* orthorhombic TiTaAl$_{2}$ (No. 47): PET-OMat-S (machine-learned potential) formation energy per atom -0.32 eV/atom